Computed values

formula & symmetry & method & remark & formation energy [eV/atom] \\
\hline
Al₂GaInO₆ & P-3m1 & DFT-PBEsol & doubtful: it includes the strain energy of another functional's geometry & -2.5 \\
AlLa₂O₆Sc & P4/mmm & DFT-PBE & - & -3.3 \\